Computed values

| Compound | Symmetry | Method | Result |
|---|---|---|---|
| tetragonal Sr4PtAg | P4/mmm, tetragonal | r2SCAN meta-GGA | mean Bader charge (Sr) 1.17 e; mean Bader charge (Pt) -2.56 e; mean Bader charge (Ag) -2.14 e |
| monoclinic Ca2MgPt2Ge3 | Cm, monoclinic | r2SCAN meta-GGA | mean Bader charge (Ca) 1.37 e; mean Bader charge (Mg) 1.50 e; mean Bader charge (Pt) -1.67 e; mean Bader charge (Ge) -0.30 e |
| monoclinic C4H5LiO6 | P21, monoclinic | r²SCAN+rVV10 | mean Bader charge (Li) 0.91 e; mean Bader charge (H) 0.42 e; mean Bader charge (C) 1.13 e; mean Bader charge (O) -1.26 e |
| tetragonal TiNbSn4 | I4/mcm, tetragonal | r2SCAN meta-GGA | mean Bader charge (Ti) 1.14 e; mean Bader charge (Nb) 0.46 e; mean Bader charge (Sn) -0.40 e |
| monoclinic SbAsP2 | Cm, monoclinic | r²SCAN+rVV10 | mean Bader charge (Sb) 0.61 e; mean Bader charge (As) -0.01 e; mean Bader charge (P) -0.30 e |
| monoclinic Zr3PtGa3 | C2/m, monoclinic | r2SCAN meta-GGA | mean Bader charge (Zr) 1.48 e; mean Bader charge (Pt) -1.77 e; mean Bader charge (Ga) -0.89 e |
| rhombohedral Ba7Ta2Nb4O21 | R-3m, rhombohedral | r2SCAN meta-GGA | mean Bader charge (Ba) 1.59 e; mean Bader charge (Ta) 2.92 e; mean Bader charge (Nb) 2.64 e; mean Bader charge (O) -1.31 e |
| CsMgRuCl6 | P312 | r²SCAN+rVV10 | mean Bader charge (Cs) 0.90 e; mean Bader charge (Mg) 1.73 e; mean Bader charge (Ru) 1.23 e; mean Bader charge (Cl) -0.64 e |
| monoclinic C10H13ClN4O | Cc, monoclinic | r²SCAN+rVV10 | mean Bader charge (C) 0.53 e; mean Bader charge (H) 0.10 e; mean Bader charge (O) -1.21 e; mean Bader charge (N) -1.30 e; mean Bader charge (Cl) -0.24 e |
| Ag3Au | I4/mmm | r2SCAN meta-GGA | mean Bader charge (Ag) 0.12 e; mean Bader charge (Au) -0.36 e |
| tetragonal TiW2 | I4/mmm, tetragonal | r2SCAN meta-GGA | mean Bader charge (Ti) 1.21 e; mean Bader charge (W) -0.61 e |
| cubic Ta3CoAl2N | Fd-3m, cubic | r2SCAN meta-GGA | mean Bader charge (Ta) 0.81 e; mean Bader charge (Co) -2.64 e; mean Bader charge (Al) 1.04 e; mean Bader charge (N) -1.87 e |
| Bi9Sb | Cm | r²SCAN+rVV10 | mean Bader charge (Bi) 0.02 e; mean Bader charge (Sb) -0.18 e |
| trigonal Yb2O2Se | P-3m1, trigonal | r2SCAN meta-GGA | mean Bader charge (Yb) 2.00 e; mean Bader charge (O) -1.40 e; mean Bader charge (Se) -1.20 e |
| orthorhombic Mo2CoNi | Pmm2, orthorhombic | r2SCAN meta-GGA | mean Bader charge (Mo) 0.42 e; mean Bader charge (Co) -0.37 e; mean Bader charge (Ni) -0.48 e |
| hexagonal In5Ga5Bi | P-6m2, hexagonal | r2SCAN meta-GGA | mean Bader charge (In) 0.22 e; mean Bader charge (Ga) -0.15 e; mean Bader charge (Bi) -0.34 e |
| Mg3SnSe4 | I-42m | r²SCAN+rVV10 | mean Bader charge (Mg) 1.65 e; mean Bader charge (Sn) 0.91 e; mean Bader charge (Se) -1.46 e |
| tetragonal Sr2Sc2Bi2P | I4/mmm, tetragonal | r²SCAN+rVV10 | mean Bader charge (Sr) 1.38 e; mean Bader charge (Sc) 1.54 e; mean Bader charge (Bi) -1.87 e; mean Bader charge (P) -2.08 e |
| RbBi(SO4)2 | R-3 | r2SCAN meta-GGA | mean Bader charge (Rb) 0.92 e; mean Bader charge (Bi) 2.20 e; mean Bader charge (S) 4.06 e; mean Bader charge (O) -1.40 e |
| monoclinic Ti3CO3 | P21/m, monoclinic | r2SCAN meta-GGA | mean Bader charge (Ti) 1.95 e; mean Bader charge (C) -1.97 e; mean Bader charge (O) -1.30 e |
| monoclinic Rb2GeOSe2 | C2/m, monoclinic | r²SCAN+rVV10 | mean Bader charge (Rb) 0.82 e; mean Bader charge (Ge) 1.62 e; mean Bader charge (O) -1.30 e; mean Bader charge (Se) -0.98 e |
| trigonal K2LiFeH6 | P-3m1, trigonal | r2SCAN meta-GGA | mean Bader charge (K) 0.82 e; mean Bader charge (Li) 0.86 e; mean Bader charge (Fe) 0.66 e; mean Bader charge (H) -0.53 e |
| monoclinic PbCd2ZnF8 | P2/m, monoclinic | r2SCAN meta-GGA | mean Bader charge (Pb) 1.63 e; mean Bader charge (Cd) 1.51 e; mean Bader charge (Zn) 1.53 e; mean Bader charge (F) -0.77 e |
| tetragonal HfNi2ZnAl4 | I4/mmm, tetragonal | r2SCAN meta-GGA | mean Bader charge (Hf) 1.01 e; mean Bader charge (Ni) -2.30 e; mean Bader charge (Zn) -0.73 e; mean Bader charge (Al) 1.08 e |
| monoclinic Pb2YSbO6 | C2/m, monoclinic | r2SCAN meta-GGA | mean Bader charge (Pb) 1.39 e; mean Bader charge (Y) 2.25 e; mean Bader charge (Sb) 3.07 e; mean Bader charge (O) -1.35 e |
| monoclinic Sc8Ni2Au | C2/m, monoclinic | r2SCAN meta-GGA | mean Bader charge (Sc) 0.93 e; mean Bader charge (Ni) -2.52 e; mean Bader charge (Au) -2.42 e |
| Zr2PtGe2 | P4/mbm | r2SCAN meta-GGA | mean Bader charge (Zr) 1.49 e; mean Bader charge (Pt) -1.37 e; mean Bader charge (Ge) -0.80 e |
| Ba2AgAuAs2 | P-6m2 | r²SCAN+rVV10 | mean Bader charge (Ba) 1.35 e; mean Bader charge (Ag) -0.21 e; mean Bader charge (Au) -0.62 e; mean Bader charge (As) -0.94 e |
| monoclinic Ta2Pd3Pt2 | C2/m, monoclinic | r2SCAN meta-GGA | mean Bader charge (Ta) 1.67 e; mean Bader charge (Pd) -0.48 e; mean Bader charge (Pt) -0.95 e |
| tetragonal Hf2TiNi4Sb4 | I-42m, tetragonal | r2SCAN meta-GGA | mean Bader charge (Hf) 1.61 e; mean Bader charge (Ti) 1.42 e; mean Bader charge (Ni) -0.75 e; mean Bader charge (Sb) -0.40 e |
| monoclinic La5Ir2Ge5 | C2/m, monoclinic | r2SCAN meta-GGA | mean Bader charge (La) 1.48 e; mean Bader charge (Ir) -1.38 e; mean Bader charge (Ge) -0.92 e |
| triclinic Mo2(PO4)3 | P1, triclinic | r²SCAN+U | mean Bader charge (Mo) 2.71 e; mean Bader charge (P) 3.92 e; mean Bader charge (O) -1.43 e |